Simulation summary

MnICl [P21/m] was studied in HSE06 hybrid DFT, where its calculated E$_g$^dir equals 3.64 eV and its calculated SOC-corrected band gap equals 3.54 eV. tetragonal Fe-Rh compound Fe$_2$Rh [I4/mmm] was studied in r2SCAN meta-GGA, where its G-modulus equals 91.9 GPa, its elastic modulus (E) equals 239 GPa, its Poisson ratio equals 0.30, its calculated density equals 9.24 g cm⁻³, its incompressibility K equals 201 GPa and its universal anisotropy equals 0.45.